orthorhombic Sc<sub>3</sub>Co<sub>2</sub>Ge<sub>3</sub> in Cmcm, #63, ε<sub>biax</sub> = +2% in the (001) plane by r2SCAN → density of states within about 0.4 eV of the Fermi energy 0.624 states/eV per atom, E(ε) − E(0) 8.664 meV atom⁻¹, average of the two in-plane principal stresses (tension taken as positive) 4.282 GPa
monoclinic Pt<sub>3</sub>Pd<sub>5</sub>Si<sub>8</sub> in Cm, #8 by r2SCAN → density of states within about 0.4 eV of the Fermi energy 0.244 states/eV per atom
orthorhombic RuIr<sub>2</sub>NbO<sub>8</sub> in Cmmm, #65 by PBEsol → density of states within about 0.4 eV of the Fermi energy 0.399 states/eV per atom
Ti2MoAlC2 in P63mc, at 2.5 GPa by RPBE → density of states within about 0.4 eV of the Fermi energy 0.361 states/eV per atom
ReW2NbS8 in Pmm2 by GFN1-xTB (tight binding) (remark: doubtful: it relaxed to a cell whose proportions differ from the given one's by over 8%) → density of states within about 0.4 eV of the Fermi energy 0.476 states/eV per atom, G<sub>VRH</sub> 20.70 GPa, Young's modulus (Voigt–Reuss–Hill average) 54.72 GPa, Hill-averaged Poisson ratio 0.322
monoclinic TiHf<sub>2</sub>NbO<sub>8</sub> in C2/m, #12 by PBEsol (remark: doubtful) → density of states within about 0.4 eV of the Fermi energy 0.312 states/eV per atom, spin polarization P close to the Fermi level 57.72 %
monoclinic TiV<sub>3</sub>O<sub>8</sub> in P2/m, #10, at p = 5 GPa by r2SCAN → density of states within about 0.4 eV of the Fermi energy 0.395 states/eV per atom, spin polarization P close to the Fermi level 99.56 %, largest local magnetic moment (spin contribution) 1.288 Bohr magnetons
cubic LaGa<sub>3</sub> in Pm-3m, #221 by PBEsol → density of states within about 0.4 eV of the Fermi energy 0.490 states/eV per atom, G<sub>VRH</sub> 35.65 GPa, Young's modulus (Voigt–Reuss–Hill average) 91.06 GPa, single-crystal elastic constant C11 117.2 GPa, single-crystal elastic constant C12 43.56 GPa, single-crystal elastic constant C44 34.88 GPa